We ran r²SCAN with spin–orbit coupling on holes in In2 S3 Se1 Zn1 [P2/m] and found that its thermoelectric power at 600 K and a carrier density of 1e+18 cm⁻³ is 623 μV/K, its thermoelectric power at 600 K and a carrier density of 1e+19 cm⁻³ is 426 μV/K, its thermoelectric power at 600 K and a carrier density of 1e+20 cm⁻³ is 240 μV/K and its thermoelectric power at 600 K and a carrier density of 1e+21 cm⁻³ is 104 μV/K.

We ran r²SCAN on CrVO4-type indium phosphate and found that its Froehlich coupling parameter of the electron polaron is 2.08, its binding energy of the electron polaron is 128 meV, its polaronic electron mass is 0.57 m₀, its Fröhlich α (holes) is 4.21, its h⁺ polaron binding energy is 268 meV and its hole polaron effective mass is 5.0 m₀.

When calcium borohydride diammoniate (Ca(NH<sub>3</sub>)<sub>2</sub>(BH<sub>4</sub>)<sub>2</sub>) [Pbcn] is calculated with r²SCAN and r²SCAN+rVV10, the highest polar LO phonon frequency is 3542 cm^-1.

We ran r²SCAN+rVV10 on Au2 Ba1 S2 [I4<sub>1</sub>/amd] and found that its dω_max/dP is 6.2 cm-1/GPa, its mode Grüneisen parameter γ(ω<sub>max</sub>) is 0.71, its minimum of −∂ln ω<sub>i</sub>/∂ln V over modes with ω<sub>i</sub> ≥ 50 cm-1 is -0.8 and its elastic bulk modulus is 40 GPa.